Q: What does rev-vdW-DF2 give for hexafluorobutadiene adsorbed on Mo(110), with half a layer of O in threefold hollows (2×1) (not dissociated, surface concentration 0.89E14 cm-2) (remark: a bond of the surface opens)?
A: The shortest bond from adsorbate C to surface Mo is 2.24 Å.

Task: estimate the rev-vdW-DF2 result for C2H5 adsorbed on Mo/N-terminated β-Mo2N(001).
Answer: shortest bond from adsorbate C to surface Mo 2.22 Å, shortest bond from adsorbate H to surface Mo 2.17 Å, longest C-H bond length within the adsorbate 1.14 Å and C-C bond length within the adsorbate 1.52 Å

Task: estimate the rev-vdW-DF2 result for CO adsorbed on Si-terminated Mo3Si(110).
Answer: shortest bond from adsorbate C to surface Mo 2.02 Å and C-O bond length within the adsorbate 1.16 Å